DFT results

rVV10 predicts that orthorhombic C5H12Cl2N2Pd (P2_12_12_1) (at 3 gigapascals) (remark: doubtful) has a mean electron mass of 6.34 m_e. DFT-LDA gives tetragonal CuOScTe (P4/nmm) (remark: doubtful: it includes the strain energy of another functional's geometry) an energy of formation of -1.8 eV/atom. HSE06 hybrid DFT predicts that tetragonal P4SSc5 (I4/mmm) (at 9 gigapascals) has a volume of 17 Å³/atom. HISS predicts that orthorhombic intermetallic LiCuAg3Zn4 (Imm2) (biaxially strained by +1.5% in the (010) plane) has a density of states within about 0.2 eV of the Fermi level of 0.216 states/eV per atom, an energy relative to the unstrained cell of 3.476 meV/atom and a mean in-plane stress, positive in tension of 2.462 GPa. MACE-MPA-0 (machine-learned potential) predicts that SrYAgSe3 (Cmcm) (+0.5% biaxial strain in the (100) plane) has a volume of 26 Å³/atom. MVS predicts that trigonal CSi (P3m1) (sheared by +2.25% between the [11-20] and [0001] axes) has an onset of strong absorption (10 per μm) of 5.271 eV, a reflectance at 589 nm of 19.44 %, a refractive index at 589 nm of 2.577, an extinction coefficient at 589 nm of 0.000, a refractive index at 193 nm of 3.744 and an extinction coefficient at 193 nm of 0.937. In experiments on unstrained CSi (wurtzite, P63mc), the refractive index is 2.654. r2SCAN meta-GGA gives hexagonal zirconium titanium germanide (ZrTiGe) (P-62m) a density of states within about 0.2 eV of the Fermi level of 0.588 states/eV per atom. DFT (PBEsol) predicts that Bi2Sb4O8BrCl (I4/mmm) has a static permittivity of 57. PBEsol+D3 predicts that rhombohedral Ba3OS4Si (R3m) (at 1 gigapascals) has a volume of 26 Å³/atom. B3LYP predicts that monoclinic gold chloride (AuCl3) (P2_1/c) has a computed band gap of 2.7 eV. r2SCAN meta-GGA predicts that orthorhombic lead cadmium sulfide (PbCd4S5) (Imm2) has a volume of 27 Å³/atom. rev-vdW-DF2 predicts that trigonal copper zinc indium oxide (CuZnInO3) (P3m1) has a density of states within about 0.2 eV of the Fermi level of 0.805 states/eV per atom. r2SCAN meta-GGA predicts that tetragonal CSi5Sn2 (I-4) (+3.6% (001) biaxial strain, out-of-plane dimension fixed) has a computed band gap of 0.3 eV. HSE06 hybrid DFT predicts that monoclinic lanthanum yttrium silicide (LaY3Si4) (Cm) (Cm site ordering, fraction of unlike pairs = 44%) (remark: doubtful: it includes the strain energy of another functional's geometry) has an energy of formation of -0.9 eV/atom. SevenNet-l3i5 (machine-learned potential) predicts that monoclinic BaO3Sb (C2/m) has a shear modulus (Hill average) of 38.57 GPa, a Young's modulus (Hill average) of 104.3 GPa, a Poisson's ratio (Hill average) of 0.351, a longitudinal speed of sound in a polycrystal of 5.104 km/s, a transverse speed of sound in a polycrystal of 2.442 km/s and an elastic Debye temperature of 326.1 K. OFR2 predicts that tetragonal intermetallic WRuCu (I4mm) has a density of states within about 0.2 eV of the Fermi level of 0.936 states/eV per atom and a mean Fermi velocity of 2.165 10⁵ m/s. DFT (PBEsol) predicts that trigonal Al3AsInP3 (P3m1) (lattice parameters set to GaAl3P3As values) has a computed smallest direct gap of 1.651 eV. r2SCAN meta-GGA gives trigonal thallium ruthenium chromium oxide (TlRuCrO6) (P-31m) a density of 7.148 g/cm³, a mean distance to the nearest neighbour of 1.959 Å, a lattice constant a of 5.080 Å and a lattice constant c of 9.428 Å. HSE06 hybrid DFT predicts that orthorhombic yttrium hydride (YH3) (Pmmn) has a mean electron mass of 0.43 m_e. HSE06 hybrid DFT gives tetragonal intermetallic Sc4ZrAg (P4/mmm) (+2.4% (001) biaxial strain, out-of-plane dimension fixed) a computed band gap of 0.0 eV. HSE06 hybrid DFT gives Hf5AlC2 (P-6m2) a density of states within about 0.2 eV of the Fermi level of 0.234 states/eV per atom. DFT-LDA predicts that tetragonal intermetallic Zr2WAg (P4/mmm) has an energy of formation of 0.0 eV/atom. SevenNet-0 (machine-learned potential) gives orthorhombic ruthenium iridium oxide (RuIrO4) (Pmn2_1) a bulk modulus of 243 GPa. PET-OMAD-S (machine-learned potential) gives CaGeO3 wollastonite (P-1) (+2.4% biaxial strain in the (001) plane) an energy relative to the unstrained cell of 8.018 meV/atom and a mean in-plane stress, positive in tension of 3.622 GPa. DFT (PBEsol) gives tetragonal intermetallic Ta4VFe3 (I4/mmm) a net moment of 0.2 μB/atom. r2SCAN meta-GGA gives trigonal MgSeTe2Zn2 (P3m1) a bulk modulus of 48 GPa. HSE06 hybrid DFT gives orthorhombic ruthenium telluride (RuTe5) (Cmmm) (remark: doubtful: it includes the strain energy of another functional's geometry) an energy of formation of 0.0 eV/atom. mBEEF gives triclinic Al2Ge8H26N4 (P-1) a mean electron mass of 0.57 m_e. r2SCAN meta-GGA predicts that Sr2LaNbO6 (C2/m) has a computed band gap of 3.7 eV. DFT-LDA gives rhombohedral AgCN (R3m) (biaxially strained by +1% in the (11-20) plane) (remark: doubtful: it relaxed to a cell whose proportions differ from the given one's by over 8%) a mean electron mass of 0.50 m_e. r2SCAN meta-GGA gives tetragonal intermetallic Ni5In2Sn (I4/mmm) an energy of formation of 0.0 eV/atom. r2SCAN+rVV10 gives monoclinic Bi2GeSb2SnTe8 (Pm) (remark: doubtful) a hole mass (harmonic mean over directions) of 0.121 m_e.